Simulation summary

Ga on Al's site next to a vacancy of O in alpha-Al2O3 [R-3c] (net spin 0 μB at charge 0 and 1 μB at charge -1) was studied in DFT-HSE06 (remark: such energies were too low in their lab check), where its vertical photoionization energy for electron emission from charge state -1 equals 2.56 eV and its classical (Franck-Condon) emission energy for radiative hole capture at charge -1 equals 5.55 eV.
Niobium hopping between interstitial positions in cubic TiC [Fm-3m] was studied in DFT-r2SCAN (remark: not checked against measurements), where its activation energy for migration in three dimensions equals 2.90 eV, its transition-state solution energy of Nb, highest saddle, vs. elemental bulk Nb equals 10.76 eV, its energy cost of the true interstitial over the most stable form, where it replaces a host atom on its site equals 1.88 eV and its migration barrier for purely interstitial diffusion, without occupying a host lattice site equals 1.02 eV.
Within DFT-r2SCAN, an O atom (bonded to 1 In and 2 Ga; to 2 Ga and 1 Zn without the defect; 2.04 Å from the defect) at an O vacancy (charge +2; the missing O was bonded to 2 Ga and 2 Zn; nearest metals Ga at 2.1 Å, Zn at 2.2 Å, Zn at 2.3 Å, Ga at 2.4 Å and In at 3.4 Å) in melt-quenched amorphous InGaZnO4 (quench rate 3 K/ps) (remark: such values missed their lab check; a learned potential made the glass; the sign means little, as η is near 1) is found to have a ¹⁷O quadrupolar coupling constant C_Q of 3.91 MHz and a η (EFG) of 0.97.
Within DFT-HSE06, Si on Ga's site next to a vacancy of As in zinc-blende GaAs [F-43m] (charge +1, spin 1/2, about Cs symmetry, nucleus: Ga with 4 As at 2.44 to 2.49 Å, 4.04 Å from the atom with the most spin, mean of 2 alike) (remark: this charge is never the stable one) is found to have a spin density integrated over the atom's Voronoi cell of 0.027 electrons, a s contribution to the site's PAW-sphere spin magnetisation of 0.005 electrons, a local p-channel spin population (PAW-sphere projection) of 0.018 electrons and a d contribution to the site's PAW-sphere spin magnetisation of 0.003 electrons.
Within ωB97M-V/SMD//B3LYP-D4, the first intermediate in the aqueous oxidation of the Si-Si bond of SiF3-SiH3 (a cluster model of silicon) by H2O2 with F⁻ (3 further explicit waters, etchant at 1 mol/L, its parts already together, multistep oxidation; at this point: adduct) is found to have a bond order (Wiberg) of the Si–Si linkage to the departing fragment of 0.90, a partial charge on the central Si from IAO population analysis of 1.68 e and a leaving Si atom charge (IAO) of 0.27 e.
GaAs (F-43m) at a substitutional B doping level of 3.4×10²⁰ cm⁻³ (Ga-site dopant fraction x = 1.56%) (periodically repeated neutral dopants, lattice constants fixed at the undoped r2SCAN values, no SOC) was studied in TASK on r2SCAN geometries (remark: not checked against measurements), where its electron–dopant coupling strength (RMS matrix element × cell volume, Δk = 0.96 Å⁻¹, 0.43 eV from the CB edge) equals 130 eV Å³.
Within optB86b-vdW on r2SCAN geometries, vacancy-mediated migration of indium in cubic OsAl [Pm-3m] (occupying the Os lattice site, associated with a missing Os atom) (remark: the same calculation in r2SCAN missed its lab check; an upper bound) is found to have an activation energy for diffusion with a frozen-in vacancy concentration of 2.71 eV.
Within PBE0-D3(BJ)/SMD//B3LYP-D4, the oxidation of the Si–H bond in the silicon cluster model SiH2(SiH3)–H by aqueous H2SO5 (microsolvated by 3 additional waters, 1 M etchant with its components preassociated, oxidation in a single step) (remark: this method missed its lab check; B3LYP-D4 and ωB97M-V disagree, so the saddle may be misplaced) is found to have an overall free-energy barrier ΔG‡ (25 °C, largest climb from the reactants or any earlier minimum) of 112.0 kJ/mol and a log10 of the reaction rate per bond in 1/s from the Eyring equation at 25 °C with the preassociated etchant complex at 1 M of -6.8.
Within LAK on r2SCAN geometries, an O atom (bonded to 3 Ga at 1.85 to 1.95 Å) in amorphous In-Ga oxide (In:Ga = 1:1) (defect-free, quenched sample 7) (remark: such values missed their lab check; a learned potential made the glass) is found to have a ¹⁷O quadrupolar coupling constant C_Q of 6.82 MHz.
Within PBEsol on r2SCAN geometries, vacancy-mediated migration of platinum in trigonal Nb2N [P-31m] (Nb sublattice, paired with V_Nb, rich limits at the elemental references or the onset of spontaneous vacancy formation, other compounds not considered) (remark: the same calculation in r2SCAN missed its lab check; diffusion in real samples may be far faster) is found to have an Ea for diffusion, equilibrium cv, Nb-rich of 5.98 eV and an Ea for diffusion, equilibrium cv, N-rich of 4.37 eV.
an O vacancy near the interface of monoclinic HfO2(001) on amorphous SiO2 (2.6 Å into the monoclinic HfO2 from interface 2, total charge +1, reaction: H in the O vacancy → the vacancy + H on a nearby anion) was studied in HSE06 + transition-state theory with a kT/h prefactor (remark: one path at one site in one model; not checked against measurements), where its lg(kf/s⁻¹), ZPE-corrected, at 125 °C equals -30.7, its lg(kf/s⁻¹), ZPE-corrected, at 400 °C equals -12.6, its log10 of the ZPE-corrected reverse rate constant in s⁻¹ at 125 °C equals 8.8 and its log10 of the ZPE-corrected reverse rate constant in s⁻¹ at 400 °C equals 10.7.
Within DFT-r2SCAN, Ir on Si's site in 4H-SiC [P63mc] (4H polytype, charge +1, on the Si site with 4 C at 1.88 to 1.89 Å, atom: C with 3 Si at 1.90 Å and 1 Ir at 1.98 Å, 2.0 Å from the defect) is found to have a ground-state q_Bader(C) of -2.06 e and a C Bader charge variation ΔQ with respect to the perfect lattice of 0.67 e.
Within r2SCAN on HSE06 geometries, Sb on Si's site next to Se on Si's site in diamond cubic Si [Fd-3m] (charge 0, spin 1/2, about C3v symmetry, nucleus: Si with 3 Si at 2.33 to 2.34 Å and 1 Se at 2.42 Å, with the most spin, mean of 3 alike) (remark: probably depends on the cell's size) is found to have a spin density integrated over the atom's Voronoi cell of 0.105 electrons.
Within rev-vdW-DF2, the reaction SiH3Cl* → SiH2Cl* + H* on Si-terminated CoSi2(111) precovered with 0.7 iPr-dad per nm² (1.49 nm² cell, iPr-dad: 1,4-diisopropyl-1,4-diazabutadiene) (remark: this method missed its lab check on clean surfaces' barriers; the saddle is mainly another motion than the bond's breaking; DFT didn't follow the whole path) is found to have an activation energy (Ea) relative to the adsorbed reactant state of 0.34 eV, an ETS − E(separately adsorbed products) of 1.44 eV and an ETS relative to the gas-phase reactant of -0.05 eV.
The reaction Hf(OCH3)3* + F* → HfF(OCH3)3(g) at the added Hf atom (originally bonded to 6 F) on HfF4(100) with a single HfF4 unit added (surface area of 1.52 nm² per cell) was studied in RPBE//r2SCAN+rVV10 (remark: not checked against measurements), where its desorption energy (E_des) of the etch product equals -0.04 eV.
A lattice B atom given an initial recoil energy in BN (hexagonal BN structure, bonded to 3 N, 192-atom cell at 0 K, at r2SCAN+rVV10's lattice, kicked about 3° off [-1010], 3° from pointing at a bonded neighbour, on a line that passes 0.1 Å from the N atom 1.4 Å ahead, one trajectory after a recoil of 39.1 eV) was studied in r2SCAN molecular dynamics, where its potential energy relative to the perfect crystal at 257.62 fs equals 13.11 eV.
Within LAK on r2SCAN geometries, a Ga atom (bonded to 5 O at 1.88 to 2.01 Å) in amorphous In-Ga-Zn-O (In:Ga:Zn = 1:2:1) (non-defective cell, melt-quench realization 8) (remark: such values missed their lab check; a learned potential made the glass; the sign means little, as η is near 1) is found to have a ⁷¹Ga quadrupole coupling constant (C_Q) of 10.1 MHz.
a regular C-C bond with added N near the interface of SiO2 on the polar faces of 4H-SiC (model 4) (1.1 Å inside 4H-SiC from interface 1, SiO2/4H-SiC on the (0001) Si face) was studied in HISS (remark: one site in one model; the defect moves or rebonds away from this site; the passivant doesn't stay bonded at the defect; includes a wider rearrangement of the stack; not checked against measurements), where its E_bind of N (isolated-atom reference, positive = stable against loss of the atom), same charge +1 with and without the atom equals 6.09 eV and its nitrogen binding energy referenced to the isolated atom (εF = E_VBM of 4H-SiC, positive if favorable) equals 4.87 eV.
PtSSe on ZrS2 with the S plane at the interface (S-Pt-Se upward), AbC AbC stacking (stacking listed bottom to top, anions in uppercase, layers strained to a common in-plane lattice constant) was studied in DFT (LDA) (remark: not checked against measurements), where its interlayer distance between facing atomic planes equals 2.583 Å, its potential step ΔV (upper minus lower vacuum) equals 534.8 mV, its interlayer C-mode frequency (rigid-layer approximation) equals 27.4 1/cm and its ω_LBM (rigid layers) equals 40.8 1/cm.
Within DFT-HSE06, a Si dangling bond (backed by one Ge, one O and one Si) with B in place of the Si near the interface of SiO2 on Si0.5Ge0.5(001) strained to Si (0.7 Å into the Si0.5Ge0.5 from interface 2) (remark: one site in one model; not checked against measurements) is found to have a passivation reaction energy (negative if exothermic) exchanging atoms with α-rhombohedral B and Si (Fermi level at mid-gap of Si0.5Ge0.5) of -0.53 eV.
The band of the Si-O stretch of O bonded to Hf and Si (mixed with the Hf-O stretch of O bonded to Hf and Si; one mode per cell) at the reacting site after the step O-H* + HfCl4 → O-HfCl3* + HCl on α-quartz SiO2(0001) with 9.7 geminal silanols per nm² (1.4 nm² cell) was studied in DFT-PBEsol (remark: the product may have lower forms), where its average bond length for the stretching mode equals 1.615 Å.
An H atom (neighbours Ga at 1.82 Å (which has 4 O), Ga at 1.84 Å (2 O); nearest O at 2.50 and 2.68 Å) at an O vacancy holding one H (charge -1; as H on metal; the missing O was bonded to 3 Ga; nearest metals Ga at 1.9 Å, Ga at 2.1 Å, Ga at 2.2 Å, Ga at 3.2 Å and Ga at 3.3 Å) in a-InGaO (In:Ga = 1:5) was studied in HSE06 on r2SCAN geometries (remark: such values missed their lab check, which had only other elements; a learned potential made the glass; metals trap two of the electrons, and in HSE06 such forms are almost never as stable as charge +1), where its ²H quadrupole coupling constant C_Q equals 0.045 MHz and its η (EFG) equals 0.44.
Within DFT-r2SCAN, vacancy-mediated migration of rhenium in tetragonal Ti2CN [I4_1/amd] (ordered alloy, substitutional on the Ti site, paired with a Ti vacancy) is found to have a Bader charge on Re in the most stable configuration of 1.43 e, a magnetic moment of the rhenium atom in the minimum-energy configuration of 0 Bohr magnetons, a ground-state relaxation volume of -2.1 Å³, a shortest Re–C interatomic distance in the most stable configuration of 1.95 Å and a shortest Re–N interatomic distance in the most stable configuration of 2.15 Å.
Within rev-vdW-DF2//r2SCAN+rVV10, the etch step *TiF2 + *O + HF(g) + H2O(g) → *TiF2-F + *O-H + H2O(g), where F is shared with Ti (HF splitting its H-F bond over TiF2 and O, with H2O as the proton's relay) on fluorinated anatase TiO2(101), with 5.2 terminal F and 5.2 bridging F per nm² (surface area of 1.16 nm² per cell) (remark: not checked against measurements) is found to have an initial-state coadsorption energy E_coads for both molecules (negative values indicate binding) of -0.75 eV and a reaction energy from the separated reactants to the separated products of 0.64 eV.